Computed values

According to LC-ωPBE-D3(BJ)/SMD//B3LYP-D4, the Ga–P bond-breaking reaction of the GaP model cluster Ga(OH)₂(H₂O)-PH₂ with AcOH in water (3 additional explicit H₂O, etchant at 1 mol L⁻¹, path starting with binding of the new group at the metal center) (remark: this method missed its lab check; the metal has fewer neighbors than in many solids, so may react far more easily than its film; the metal may hold too few waters; ωB97M-V's barriers on metals are below measured ones) has a Gibbs energy of activation at 25 °C taken as the largest increase from the reactants or any preceding minimum of 58.0 kJ mol⁻¹ and a per-bond log10 TST rate (rate in s⁻¹) for 1 M etchant at T = 25 °C of 2.6.

At the ωB97X-D3(BJ) level, the activated complex in the gas-phase protolytic reaction between TiCl₄ and N₂H₄ that yields Ti(NH₂NH)Cl₃ and HCl (on the singlet potential energy surface) shows an imaginary frequency magnitude of 145 cm⁻¹, a bond length d_Cl–H of the additional bond between the two reacting species of 2.15 Å, a Mayer bond index of the additional Cl–H bond joining the two reactants of 0.18 and a sum of Hirshfeld atomic charges Σq over the fragment from reactant 1 of -0.38 e.

At the transition-state theory on HSE06-D3(BJ)//r2SCAN+rVV10 level, the reaction N-H* + MoO2(acac)2 → N-MoO2(acac)* + Hacac (MoO2(acac)2 = bis(acetylacetonato)dioxomolybdenum) at a full inhibitor layer of acetic acid (bound by AcOH + NH2* → C2H3O2* + NH3; 4.3 per nm²) on amorphous Si₃N₄ with surface densities of 4.3 NH₂ and 4.3 NH per nm² (surface cell area 1.16 nm², p = 10 Pa) (remark: not checked against measurements; an unconfirmed saddle; its edge-sharing tetrahedra may be unusually reactive; one patch of a glass that a learned potential made; the slab has a lower form; with estimated vibrations) shows a common logarithm of the net per-site reaction rate in s⁻¹ at 150 °C, competition from other reactions ignored of -17.8, a common logarithm of the net per-site reaction rate in s⁻¹ at 250 °C, competition from other reactions ignored of -15.3 and a common logarithm of the net per-site reaction rate in s⁻¹ at 350 °C, competition from other reactions ignored of -13.5.

At the B2GP-PLYP-D3(BJ)//ωB97X-D3(BJ) level, the SiHSiH⁺ + H + 2e⁻ channel in electron ionization of gaseous Si₂H₃ (parent molecule: disilenyl radical) (remark: not checked against measurements) shows a thermochemical threshold at 0 K of 10.17 eV.

According to PBEsol ΔSCF on r2SCAN+rVV10 geometries, a surface O atom (bonded to 3 Hf, and to Hf of the adsorbate; 1.3 Å below the adsorbate-free surface's top heavy atom) beside the adsorbed product of the step O-H* + Hf(OiPr)4 → O-Hf(OiPr)3* + iPrOH on monoclinic HfO₂(-111) hydroxylated to 2.3 bridged and 2.3 terminal OH groups/nm² (surface concentration Γ = 0.76 nm⁻²) (remark: its lab check passed, but had no case like this; the product may have lower forms) has a binding energy Eb of the oxygen 1s level with respect to the vacuum level of the surface without adsorbates (calibrated to one measured line) of 535.34 eV and a ΔBE(O 1s) vs. the substrate peak of 0.00 eV.

At the r2SCAN+rVV10 level, the etch step *RhF2 + *F → RhF3(g) (the Rh is an adatom, and takes F from the terrace) on Rh(111) with 9.1 F per nm² on its terrace (0.99 nm² cell) (remark: its electronic state is in doubt; r2SCAN+rVV10's magnetism here may be an artefact; the open-shell product is less sure) shows a zero-point contribution to ΔE_rxn to the separated products of -0.02 eV.

At the HSE06-D3(BJ)//r2SCAN+rVV10 level, the etch step (*Si)3SiBr + HF(g) → (*Si)2SiBrF + *SiH (HF breaking the Si-Si back bond) on H/Si(111) at a coverage of one H on every top-layer Si atom (cell area 1.15 nm²) (remark: r2SCAN+rVV10 missed its lab check on barriers; other bonds change too) shows an activation barrier relative to the adsorbed reactants of 2.29 eV, a ΔETS vs. isolated reactants of 2.08 eV and a reverse barrier of 2.03 eV.

At the r2SCAN+rVV10 level, the reaction RuCpEt(CO)2 → C9H9O2Ru* + H* (by C-H scission; RuCpEt(CO)2 = dicarbonyl(cyclopentadienyl)(ethyl)ruthenium) at a full inhibitor layer of bis(dimethylamino)dimethylsilane (bound by SiMe2(NMe2)2 → SiC6H17N2* + ½ H2; 1.9 per nm²) on clean (0001) surface of ruthenium (surface cell area 1.57 nm²) (remark: an unconfirmed saddle; the inhibitors move aside, over an unknown barrier) shows a dTS(C–H), reacting atoms of 1.43 Å, a dTS(H–Ru), reacting atoms of 1.67 Å and a dTS(C–Ru), reacting atoms of 2.10 Å.

At the PBEsol + Landauer transport level, Co at the Σ27 (115)[1-10] symmetric tilt grain boundary in fcc Cu (on Cu sites, solute coverage 1.0 atoms/nm²) (remark: the same calculation in r2SCAN missed its lab check on pure metals' clean boundaries; may depend on the cell's size; the solute hardly binds there; the solute's site lies off the boundary plane; what a magnetic solute adds depends strongly on the functional; may not be converged; the boundary changed form in its last relaxation) shows a specific resistance for spin-up electrons of 0.254 fΩ m² and a spin-resolved specific resistance (spin down) of 0.627 fΩ m².

At the r2SCAN+rVV10//rev-vdW-DF2 level, the loss of one Cl atom from adsorbed AlH(CH₃)Cl to the Al/Ir-terminated IrAl(110) surface, leaving AlH(CH₃)* and Cl* (remark: the same calculation in rev-vdW-DF2 missed its lab check; a bond is so stretched that an adsorbate may be little more than its pieces) shows a transition-state energy relative to the adsorbed reactant of 0.19 eV.

At the HSE06 on r2SCAN geometries level, an O atom (bonded to 1 In and 3 Zn at 1.96 to 2.22 Å) in amorphous In-Ga-Zn-O (In:Ga:Zn = 1:1:4) (pristine, quenched model 2) (remark: such values missed their lab check; a learned potential made the glass) shows a ¹⁷O quadrupolar coupling constant C_Q of -3.12 MHz.

According to r2SCAN+rVV10, a pseudomorphic Rh overlayer on Au(111) (remark: this method missed its lab check on wetting) has an incremental formation energy per atom of layer 1 vs. unstrained bulk metal (negative values indicate wetting) of 1.06 eV, a layer 2 addition energy per atom, relative to the equilibrium bulk metal of -0.03 eV, a layer 3 addition energy per atom, relative to the equilibrium bulk metal of 0.19 eV, a change in surface energy on adding the first monolayer, relative to the bulk metal of 2.34 J m-2, an adsorption energy per atom of the first monolayer, free-atom reference (positive = exothermic) of 4.73 eV and a first-monolayer subsurface energy relative to the surface overlayer, per atom (negative if burial is favoured) of -0.50 eV.

According to DFT-PBEsol, La_Hf in a stack of (001)-oriented m-HfO₂ between (001)-oriented TaC electrodes (2.6 Å from the outermost atomic plane of the electrode at interface 1, coordinated by 1 C and 5 O, 7.5×10¹³ cm⁻²) (remark: one site in one model; includes another atom's leaving its site) has a number of electrons transferred from the defect to the electrode (Bader) of -0.25 and a Bader charge on La of 1.86 e.

At the PBEsol ΔSCF on r2SCAN+rVV10 geometries level, a C atom (in C4H10Al; bonded to 3 H and C; one of 2 alike) of reacted AlEt3 (split into C4H10Al (on Ir and O) and C2H5 (on O)) on (111) surface of iridium with 25% of its fcc hollows occupied by oxygen in a 2×2 superstructure (surface concentration Γ = 0.98 nm⁻²) (remark: not checked against measurements; other products may be lower) shows a core-level C 1s binding-energy shift (relative to C bonded to 3 H and C in gaseous AlEt3, after adding the adsorbate-free surface's work function) of -0.66 eV.

At the LAK on r2SCAN geometries level, Si₃Ge (P-4m2) doped with indium to 7.5×10²⁰ cm⁻³ (6.25% of the germanium sites) (periodically doped ordered alloy, neutral impurities, r2SCAN cell parameters from before doping, excluding SOC) (remark: not checked against measurements) shows a distance of the Fermi level below the top of the valence band when as many holes are added to the undoped host's rigid bands of 0.279 eV and a rigid-band density of states at the Fermi level of the undoped host at the same hole concentration of 4.5e+21 per eV per cm³.

At the PBEsol on HSE06 geometries level, a missing Ga atom (v_Ga) in zinc-blende GaP (F-43m, #216) (charge 0, spin 3/2, about Td symmetry, nucleus: Ga with 4 P at 2.36 to 2.38 Å, 2.36 Å from the atom with the most spin, mean of 12 alike) shows a Voronoi spin population of the atom of 0.018 electrons.